DFT results

Formula  Space group  Case  Method  Directionally averaged hole effective mass (harmonic mean) [m_0]
Ga₃BP₄  I-42m  at 3 GPa  DFT-PBEsol  0.255